Simulation summary

| Crystal | Case | Method | Remark | E_seg (best site, relative to the matching site in bulk RuAl, negative if bound) [eV] |
|---|---|---|---|---|
| F in an interstitial site of the Σ3 (112)[1-10] symmetric tilt boundary of CsCl-type RuAl | solute coverage of 1.15 nm⁻² | r²SCAN | not checked against measurements | -1.40 |